First-principles data

ordered Cd₀.₆₂₅Zn₀.₃₇₅S₀.₈₇₅Se₀.₁₂₅ [#160] by Stillinger-Weber (force field) → bulk modulus 72 GPa
Ni [#225] by LDA → bulk modulus 260 GPa; vs experiment: bulk modulus = 180 GPa (fcc, approximate value)
1T-HfS₂ [#164] by optB88-vdW → bulk modulus 41 GPa; vs experiment: bulk modulus = 31.9 GPa
GeSSe [P3m1] by PBE+D3(BJ) → bulk modulus 40 GPa